Task: estimate the r2SCAN+rVV10 result for TeSe₂ in #61 (no spin).
Answer: E_f 0.1 eV/atom

Q: What does r2SCAN+rVV10 give for cadmium bromide (CdBr₂) in #186?
A: The E_f is -1.0 eV/atom.
In experiments on CdBr2 (R-3m), the formation enthalpy is -314 kJ/mol, or -1.08 eV/atom (298 K).

Q: What does r2SCAN+U+rVV10 give for Mn₂O(PO₄) in #15?
A: The E_f is -2.3 eV/atom.

Task: estimate the r2SCAN+D4 result for S₂OCl₆ in #1.
Answer: E_f -0.4 eV/atom

Q: What does GGA-PBE give for RbLaO2 in R-3m?
A: The E_f is -2.6 eV/atom.

Task: estimate the r2SCAN+rVV10 result for CsNi8Bi8 in Cmmm.
Answer: E_f 0.1 eV/atom

Q: What does r2SCAN+U+rVV10 give for manganese orthogermanate (Mn₂GeO₄) in #55?
A: The E_f is -2.0 eV/atom.

Q: What does r2SCAN meta-GGA give for YIrB in Pnma?
A: The E_f is -0.7 eV/atom.

Q: What does r2SCAN meta-GGA give for NaSrVO₄ in #14?
A: The E_f is -2.8 eV/atom.

Task: estimate the r2SCAN meta-GGA result for zinc-blende CuCl in F-43m.
Answer: E_f -0.6 eV/atom
Measurements on CuCl (F-43m) find a formation enthalpy of -134.7 kJ/mol (zincblende, 298 K).

Q: What does r2SCAN meta-GGA give for LuZnAlGe2 in P3m1?
A: The E_f is -0.5 eV/atom.

Task: estimate the r2SCAN meta-GGA result for MgRh6As4 in P-6m2.
Answer: E_f -0.5 eV/atom